Computed values

Calculations on Y5Bi3 (P63/mcm) with PBEsol yield a density of electronic states g(E) within roughly 0.4 eV on either side of the Fermi level of 0.762 states/eV per atom.